Computed values

- IGZO in R3m, #160, O vacancy, ordered structure, O site coordinated by 1 Ga and 3 In, +2 charge state, electron-phonon scattering neglected, defect concentration 1×10²⁰ cm⁻³, T = 300 K, RTA: HSE06 (partly with r2SCAN force constants) + T-matrix and Boltzmann transport (remark: the same calculation in r2SCAN missed its lab check on dopants that give free carriers; the defect's scattering is probably a little low; the real, disordered material conducts heat much less well; a lower structure may have been missed; this charge state may not be the stable one) vibrational frequency below which modes carry 50% of the phonon heat flux 1.5 THz, MFP below which phonons contribute 50% of the lattice thermal conductivity 230 nm
- cubic boron nitride, P interstitial, +3 charge state, 1 × 10²⁰ defects per cm³, at 300 K within the relaxation time approximation, excluding scattering by free carriers: HSE06 (partly with r2SCAN force constants) + T-matrix and Boltzmann transport (remark: the same calculation in r2SCAN missed its lab check on dopants that give free carriers; the defect's scattering is probably a little low; from a small supercell, whose images affect the defect strongly) vibrational frequency below which modes carry 50% of the phonon heat flux 4.9 THz, MFP below which phonons contribute 50% of the lattice thermal conductivity 890 nm
- zinc-blende AlP in F-43m, As on Al's site, charge +2, no free-carrier scattering, 1e20 defects/cm³, 300 K, relaxation-time approximation: PBEsol (partly with r2SCAN force constants) + T-matrix and Boltzmann transport (remark: the same calculation in r2SCAN missed its lab check on dopants that give free carriers; the defect's scattering is probably a little low) vibrational frequency below which modes carry 50% of the phonon heat flux 2.2 THz, MFP below which phonons contribute 50% of the lattice thermal conductivity 270 nm
- α-aluminum(III) oxide in R-3c, #167, In incorporated on the Al sublattice, 1E20 defects/cm3 of charge -2, In relaxes away from the ideal site, no phonon scattering by carriers, single-mode RTA, 300 K: PBEsol (partly with r2SCAN force constants) + T-matrix and Boltzmann transport (remark: the same calculation in r2SCAN missed its lab check on dopants that give free carriers; the defect's scattering is probably a little low; may not be converged in the phonon mesh) vibrational frequency below which modes carry 50% of the phonon heat flux 4.6 THz, MFP below which phonons contribute 50% of the lattice thermal conductivity 33 nm
- β-carborundum, Sc incorporated on the C sublattice, BTE-RTA, T = 300 K, n_def = 1 × 10^20 cm^-3, charge q = +3, Sc relaxed into a vacancy–Sc_i-like complex, phonon–electron scattering omitted: r2SCAN + T-matrix and Boltzmann transport (remark: this method missed its lab check on dopants that give free carriers; the defect's scattering is probably a little low; rough, as an atom is too loosely held to be harmonic) vibrational frequency below which modes carry 50% of the phonon heat flux 3.5 THz, MFP below which phonons contribute 50% of the lattice thermal conductivity 310 nm
- carbon in Fd-3m, #227, Al interstitial, 1 × 10²⁰ cm⁻³ defects in the +2 charge state, 1 unpaired electron each, at 300 K in the relaxation time approximation, excluding scattering by free carriers: PBEsol (partly with r2SCAN force constants) + T-matrix and Boltzmann transport (remark: the same calculation in r2SCAN missed its lab check on dopants that give free carriers; leaves out scattering by the defect's spin or reorientation; from a small supercell, whose images affect the defect strongly) vibrational frequency below which modes carry 50% of the phonon heat flux 4.4 THz, MFP below which phonons contribute 50% of the lattice thermal conductivity 2600 nm
- zinc-blende boron monophosphide in F-43m, #216, In incorporated on the B sublattice, defect charge q = 0, n_def = 1 × 10^20 cm^-3, T = 300 K, RTA solution: PBEsol (partly with r2SCAN force constants) + T-matrix and Boltzmann transport (remark: the same calculation in r2SCAN missed its lab check; from a small supercell, whose images affect the defect strongly) vibrational frequency below which modes carry 50% of the phonon heat flux 5.6 THz, MFP below which phonons contribute 50% of the lattice thermal conductivity 110 nm
- MgO in Fm-3m, 300 K, relaxation-time approximation: HSE06 (partly with r2SCAN force constants) + Boltzmann transport (3- and 4-phonon and isotope scattering) vibrational frequency below which modes carry 10% of the phonon heat flux 1.3 THz, vibrational frequency below which modes carry 50% of the phonon heat flux 6.4 THz, vibrational frequency below which modes carry 90% of the phonon heat flux 12 THz
- zinc-blende GaAs in F-43m, interstitial P, charge +1, no free-carrier scattering, 1e20 defects/cm³, 300 K, relaxation-time approximation: HSE06 (partly with r2SCAN force constants) + T-matrix and Boltzmann transport (remark: the same calculation in r2SCAN missed its lab check on dopants that give free carriers; the defect's scattering is probably a little low; from a small supercell, whose images affect the defect strongly) vibrational frequency below which modes carry 50% of the phonon heat flux 2.1 THz, MFP below which phonons contribute 50% of the lattice thermal conductivity 67 nm
- bixbyite diindium trioxide in Ia-3, #206, Au incorporated on the In sublattice, In site with S6 symmetry, charge state +2, free-carrier scattering neglected, defect concentration 1 × 10²⁰ cm⁻³, at 300 K, within the RTA: PBEsol (partly with r2SCAN force constants) + T-matrix and Boltzmann transport (remark: the same calculation in r2SCAN missed its lab check on dopants that give free carriers; the defect's scattering is probably a little low) vibrational frequency below which modes carry 50% of the phonon heat flux 1.4 THz, MFP below which phonons contribute 50% of the lattice thermal conductivity 120 nm
- corundum-type gallium sesquioxide, O vacancy, +2 charge state, 1 × 10²⁰ defects per cm³, at 300 K within the relaxation time approximation, excluding scattering by free carriers: PBEsol (partly with r2SCAN force constants) + T-matrix and Boltzmann transport (remark: the same calculation in r2SCAN missed its lab check on dopants that give free carriers; the defect's scattering is probably a little low; the change in the bonds probably reaches beyond the atoms calculated; a lower structure may have been missed; this charge state may not be the stable one) vibrational frequency below which modes carry 50% of the phonon heat flux 2.4 THz, MFP below which phonons contribute 50% of the lattice thermal conductivity 55 nm
- aluminium nitride, Ti incorporated on the Al sublattice, 1 × 10²⁰ cm⁻³ neutral defects, each with 1 unpaired spin, at 300 K within the RTA: r2SCAN + T-matrix and Boltzmann transport (remark: this method missed its lab check; leaves out scattering by the defect's spin or reorientation) vibrational frequency below which modes carry 50% of the phonon heat flux 3.7 THz, MFP below which phonons contribute 50% of the lattice thermal conductivity 160 nm
- diamond cubic Si in Fd-3m, interstitial C, neutral, 1e20 defects/cm³, 300 K, relaxation-time approximation: r2SCAN + T-matrix and Boltzmann transport (remark: this method missed its lab check; rough, as its electronic state depends on the k-points; rough, as an atom is too loosely held to be harmonic) vibrational frequency below which modes carry 50% of the phonon heat flux 1.5 THz, MFP below which phonons contribute 50% of the lattice thermal conductivity 960 nm
- cubic boron monoarsenide, Sb incorporated on the B sublattice, 1 × 10²⁰ cm⁻³ defects in the +1 charge state, 1 unpaired electron each, at 300 K in the relaxation time approximation, excluding scattering by free carriers: r2SCAN + T-matrix and Boltzmann transport (remark: this method missed its lab check on dopants that give free carriers; leaves out scattering by the defect's spin or reorientation) vibrational frequency below which modes carry 50% of the phonon heat flux 4.4 THz, MFP below which phonons contribute 50% of the lattice thermal conductivity 130 nm
- zinc-blende GeSi, Ca incorporated on the Si sublattice, modeled as ordered, 1 x 10^20 uncharged defects per cm^3, with off-centering of the calcium atom, within the RTA at 300 K: HSE06 (partly with r2SCAN force constants) + T-matrix and Boltzmann transport (remark: the same calculation in r2SCAN missed its lab check; rough, as its electronic state depends on the k-points; the real, disordered material conducts heat much less well; rough, as it relaxed to another structure than r2SCAN's; that move may be an artifact of one k-point; rough, as its distortion may be an artifact of one k-point) vibrational frequency below which modes carry 50% of the phonon heat flux 1.2 THz, MFP below which phonons contribute 50% of the lattice thermal conductivity 330 nm
- indium monoarsenide, C incorporated on the In sublattice, +1 charge state, 1 × 10²⁰ defects per cm³, at 300 K within the relaxation time approximation, excluding scattering by free carriers: HSE06 (partly with r2SCAN force constants) + T-matrix and Boltzmann transport (remark: the same calculation in r2SCAN missed its lab check on dopants that give free carriers; the defect's scattering is probably a little low; from a small supercell, whose images affect the defect strongly) vibrational frequency below which modes carry 50% of the phonon heat flux 0.97 THz, MFP below which phonons contribute 50% of the lattice thermal conductivity 480 nm